Calculated properties

trigonal Ta₃W₂Mo₂P₇ in P3m1, trigonal, substitutional Ti impurity at the W site (site 1 of 2), substituted fraction x = 1/6 by HSE06 (remark: doubtful: it includes the strain energy of another functional's geometry) -> substitutional energy -1.8 eV